Calculations on Sc₃Se₄ (C2/m, no. 12) with DFT-r2SCAN yield a bulk modulus of 58 GPa.
Calculations on Ba₄Os₆O₁₈Cl (I23, no. 197) with DFT-r2SCAN yield a bulk modulus of 128 GPa.
Calculations on Mg6Bi2N (Fm-3m) with DFT-r2SCAN yield a bulk modulus of 53 GPa.
With r2SCAN+U, we obtain for Co3Al2Si3O12 (Ia-3d) a bulk modulus of 187 GPa.
Calculations on Ba₂CuScO₄ (P4/mmm, no. 123) with DFT-r2SCAN yield a bulk modulus of 97 GPa.
With DFT-r2SCAN, we obtain for LaZr₉O₂₀ (P1, no. 1) a bulk modulus of 201 GPa.
Calculations on Sr₂LaGa₁₁O₂₀ (Cm, no. 8) with DFT-r2SCAN yield a bulk modulus of 117 GPa.
With DFT-r2SCAN, we obtain for Nb₃Mo₂Rh (P4/mmm, no. 123) a bulk modulus of 226 GPa.
Calculations on Nd₂InGe₂ (P4/mbm, no. 127) with DFT-r2SCAN yield a bulk modulus of 68 GPa.
Calculations on Sc₆PS₅ (C2/m, no. 12) with DFT-r2SCAN yield a bulk modulus of 101 GPa.
With DFT-r2SCAN, we obtain for ScAsO3 (C2/c) a bulk modulus of 83 GPa.
Calculations on ZrAuGa2 (P4/mmm) with DFT-r2SCAN yield a bulk modulus of 126 GPa.
With DFT-r2SCAN, we obtain for Ca3AlP3 (Cmce) a bulk modulus of 59 GPa.
With DFT-r2SCAN, we obtain for ordered Ba₁.₅Ca₀.₅SiO₄ (P3̄m1, no. 164) a bulk modulus of 91 GPa.
Calculations on BaCuAl₃ (I4mm, no. 107) with DFT-r2SCAN yield a bulk modulus of 58 GPa.
With r2SCAN+rVV10, we obtain for KSnAs (P6₃mc, no. 186) a bulk modulus of 31 GPa.